Relaxed structures from a DFT study of a regular Hf atom (as a self-trapping site) near the interface of HfO2/SiO2 on Si(110)

They can include metastable forms and reference structures, such as a clean host or a free molecule. Learned potentials proposed many of the starting structures, and made any amorphous part.

A periodic cell (H4Hf34O130Si122), relaxed in r2SCAN:
290
Lattice="10.8885 0 0 0 11.549 0 -0.6497 0.8591 35.8661" pbc="T T T"
Si 2.369 5.872 0.141
Si 2.565 9.812 0.227
Si 1.123 7.905 0.297
Si 6.702 7.961 0.258
Si 7.895 10.032 0.281
Si 2.598 2.135 0.415
Si 6.756 3.942 0.362
Si 7.987 5.976 0.352
Si 1.272 0.201 0.525
Si 6.49 0.378 0.46
Si 8.12 2.028 0.458
Si 1.105 3.933 0.502
Si 3.915 5.954 2.056
Si 5.299 7.897 2.181
Si 3.88 9.785 2.222
Si 9.319 9.86 2.234
Si 3.917 2.161 2.35
Si 5.337 4.047 2.271
Si 9.328 5.967 2.311
Si 10.698 7.914 2.278
Si 5.183 0.195 2.358
Si 10.796 0.153 2.429
Si 9.447 2.076 2.375
Si 10.697 4.043 2.423
Si 2.582 5.976 4.097
Si 6.63 0.177 4.219
Si 7.99 2.103 4.228
Si 6.654 4.055 4.223
Si 7.998 5.982 4.236
Si 1.181 7.885 4.2
Si 6.614 7.885 4.16
Si 2.565 9.785 4.203
Si 7.99 9.805 4.19
Si 1.24 0.173 4.309
Si 2.539 2.142 4.255
Si 1.201 4.073 4.292
Si 5.277 0.19 6.14
Si 5.282 4.05 6.136
Si 3.908 5.969 6.083
Si 5.277 7.883 6.099
Si 3.93 9.804 6.137
Si 9.349 9.802 6.138
Si 10.714 0.182 6.165
Si 3.927 2.125 6.151
Si 9.358 2.118 6.168
Si 10.719 4.055 6.213
Si 9.355 5.978 6.157
Si 10.736 7.886 6.152
Si 6.604 7.881 8.037
Si 1.216 11.733 8.041
Si 6.625 0.194 8.068
Si 2.567 2.12 8.075
Si 7.996 2.12 8.107
Si 1.202 4.04 8.14
Si 6.633 4.043 8.069
Si 2.573 5.956 8.062
Si 7.986 5.977 8.062
Si 1.22 7.896 8.075
Si 2.579 9.815 8.083
Si 7.971 9.8 8.069
Si 9.408 5.992 9.93
Si 10.694 11.717 9.889
Si 3.886 2.127 10.028
Si 9.396 2.112 10.028
Si 5.301 4.019 10.015
Si 3.909 5.925 10.03
Si -0.14 7.915 9.996
Si 5.242 7.881 9.963
Si 9.341 9.809 9.993
Si 5.265 11.743 9.993
Si -0.171 4.063 10.077
Si 3.903 9.819 10.058
Si 6.843 4.012 11.824
Si 8.073 5.99 11.817
Si 6.69 7.877 11.798
Si 1.121 11.717 11.777
Si 2.359 2.159 11.858
Si 1.236 7.867 11.919
Si 6.661 11.762 11.879
Si 8.102 2.049 12.005
Si 2.532 5.935 11.983
Si 2.532 9.838 12.022
Si 8.033 9.816 11.972
Si 1.02 4.06 12.136
Si 5.353 4.097 13.543
Si 5.156 0.447 13.646
Si 3.814 2.337 13.612
Si 5.375 7.999 13.705
Si -0.123 11.71 13.734
Si 4.051 6.008 13.792
Si 9.261 5.981 13.823
Si -0.086 7.757 13.836
Si 4.111 9.93 13.824
Si 9.495 9.675 13.888
Si 9.223 1.88 14.143
Si 10.434 3.982 14.17
O 1.237 0.358 14.711
H 5.895 0.765 14.872
H 8.266 6.188 14.913
O 6.371 8.276 14.984
O 3.251 2.786 15.135
O 5.595 3.966 15.22
O 3.46 5.487 15.276
O 0.78 7.741 15.272
O 8.758 9.299 15.33
O 8.275 1.435 15.449
O 3.898 9.728 15.461
O 0.247 4.238 15.673
Si 4.059 4.049 15.841
Si 7.266 9.193 15.963
O 6.838 10.758 16.096
O 0.425 10.143 16.34
Si 1.229 11.543 16.277
Si 0.892 8.622 16.616
Si 7.609 0.535 16.651
Si 3.423 9.914 16.975
O 2.66 11.351 16.997
O 0.424 1.11 17.066
Si -0.16 4.521 17.203
O 2.393 8.674 17.224
O 9.396 5.448 17.34
O 3.979 3.97 17.431
O 7.143 8.494 17.399
O 6.496 1.369 17.51
O 8.728 11.595 17.73
O -0.091 8.128 17.776
O 10.341 3.183 18.021
O 1.031 5.266 18.021
O 4.479 9.914 18.208
Si 0.376 1.934 18.43
O 7.017 5.885 18.637
Si 8.614 5.791 18.693
O 1.838 2.35 19.017
Si 6.463 1.783 19.08
O 8.92 7.364 19.187
Hf 6.795 7.929 19.229
O 7.263 3.147 19.295
Hf 3.555 3.798 19.333
Si 10.408 8.046 19.317
O 4.925 2.081 19.645
Si 1.193 5.575 19.628
Hf 8.962 11.156 19.63
O -0.207 1.047 19.701
O 4.757 7.883 19.766
Si 4.168 9.438 19.754
O 2.771 5.623 19.892
O 7.145 0.618 20.03
O 0.505 6.993 20.036
O 7.581 9.635 19.968
O 8.973 5.004 20.057
O 10.258 9.441 20.131
O 2.639 9.652 20.174
O 0.523 4.383 20.483
O 4.971 4.791 20.463
Hf 6.97 4.552 20.659
O 5.109 10.114 20.891
Hf 1.514 1.549 21.076
O 2.91 3.018 21.148
O 6.669 6.662 21.054
O 3.061 12.011 21.538
Hf 4.522 6.606 21.568
Hf 4.564 2.051 21.747
O 8.897 11.293 21.7
Hf 6.801 10.653 21.818
Hf 10.131 4.905 21.938
O 6.297 3.133 22.032
O 9.551 7.246 22.139
O 0.588 11.151 22.12
O 3.095 7.915 22.152
Hf 2.392 10.011 22.152
Hf 9.95 9.361 22.36
O 8.082 5 22.483
O 5.638 0.611 22.592
O 7.869 9.048 22.552
O 9.51 2.964 22.661
O 0.999 2.063 22.928
Hf 7.674 7.05 22.906
O 0.736 5.544 22.963
O 0.902 8.715 23.05
O 3.684 5.504 23.141
O 5.62 7.595 23.068
Hf 10.064 0.933 23.273
Hf 1.903 6.979 23.613
O 3.784 2.437 23.671
Hf 7.636 3.216 23.657
O 3.726 10.277 23.651
O 8.15 1.195 24.017
O 6.331 10.394 24.141
O 9.56 10.456 24.071
O 6.257 4.955 24.267
Hf 4.803 8.791 24.5
Hf 4.361 4.303 24.602
Hf 5.021 12.118 24.551
Hf 1.88 2.121 24.814
O 8.52 6.857 24.775
O 5.959 2.444 24.868
O 3.294 7.589 25.013
O 0.108 1.042 25.078
O 2.243 4.057 25.237
Hf 8.013 10.92 25.301
O 3.211 0.682 25.441
O 0.704 6.565 25.433
O 8.245 3.683 25.533
O 5.992 7.188 25.891
Hf 7.256 5.598 25.997
Hf 9.954 7.413 26.175
O -0.027 9.162 26.201
O 6.168 11.868 26.291
O 4.049 5.357 26.405
O 4.71 9.468 26.443
O 8.735 0.81 26.623
Hf 7.083 2.273 26.664
O 7.685 9.598 26.707
Hf 1.919 5.483 26.759
O 1.503 2.01 26.936
O 4.376 2.456 27.128
O 6.377 4.225 27.161
Hf 4.511 7.448 27.197
Hf -0.163 12.096 27.191
O 8.677 6.182 27.333
Hf 3.205 0.819 27.54
O 1.751 10.93 27.46
O 0.264 4.652 27.629
O 2.48 7.447 27.578
Hf 1.111 9.011 27.787
Hf 6.172 10.251 27.881
O -0.145 7.396 28.095
Hf 4.665 4.053 28.272
O 2.67 4.384 28.349
O -0.458 10.417 28.525
O -0.403 1.795 28.613
O 6.691 2.098 28.61
O 5.484 8.552 28.698
Hf 1.09 3.074 28.778
O 4.977 6.099 28.76
O 4.494 11.499 28.865
Hf 9.813 5.694 28.993
O 7.391 11.205 29.161
O 2.578 1.717 29.333
O 8.41 4.404 29.586
Si 7.181 1.113 29.821
O 1.019 9.137 30.126
Si -0.395 10.124 30.104
O 4.63 3.276 30.244
O 0.315 4.438 30.186
Hf 5.205 7.282 30.377
Hf 4.154 1.112 30.566
O 8.374 1.948 30.562
O 9.435 6.815 30.595
O 9.19 9.386 30.615
O 3.545 8.358 30.718
Si 8.226 3.533 30.93
O 6.03 0.969 30.959
O 6.992 7.834 30.951
O -0.073 11.433 30.953
Si 8.568 8.011 31.227
Si 2.073 8.527 31.31
O 4.901 5.625 31.503
O 0.55 2.329 31.626
Si 5.223 4.057 31.585
O 6.819 3.833 31.676
Si 0.087 3.891 31.71
O 1.561 7.087 31.828
O 9.396 3.934 32.019
O 3.409 11.714 32.127
Si -0.035 0.911 32.184
O 1.985 9.541 32.556
O 1.07 4.674 32.723
O 4.46 3.198 32.764
O 8.73 8.24 32.827
O 9.42 1.062 32.905
Si 2.385 11.001 33.148
Si 1.187 6.239 33.152
O 1.038 11.891 33.246
O -0.293 6.614 33.629
Si 9.474 7.651 34.105
Si 4.371 3.108 34.388
O 2.209 6.516 34.398
Si 8.979 1.125 34.456
O 2.844 10.78 34.7
O 8.146 2.472 34.846
O 8.165 11.313 34.828
O 5.035 1.724 34.94
O 2.824 3.104 34.874
O 5.121 4.447 34.936
H 5.149 8.753 34.936
O 8.424 6.813 34.99
O 10.208 8.826 34.958
H -0.506 4.608 35.244
O -0.542 1.226 35.271
